Calculated properties

| Compound | Space group | Case | Theory | Remark | Result |
|---|---|---|---|---|---|
| GaIn2Sb3 | Pm | - | DFT-PBE | - | lattice constant a 7.967 Å; lattice constant b 4.591 Å; lattice constant c 11.25 Å; β of the conventional cell 90.08 ° |
| 1T-TiSe2 | P-3m1 | sheet, 2 layers | PBE+D2 | - | density of states within about 0.2 eV of the Fermi level 0.273 states/eV per atom |
| CoRuTa2 | P4/mmm | - | PET-OMat-S (machine-learned potential) | not the ground state | bulk modulus 224 GPa |
| ordered Sc0.5In0.5N | P3m1 | - | DFT (r2SCAN) | - | elastic constant C13 107.8 GPa; elastic constant C33 164.9 GPa; elastic constant C44 53.33 GPa |